- CdZnSeTe [No. 160]: DFT-PBE density 5.368 g/cc, average distance from each atom to its closest neighbor 2.638 Å, a 4.359 Å, c-axis length 21.68 Å, mean distance d_avg of the 4 nearest atoms from the Cd site 2.759 Å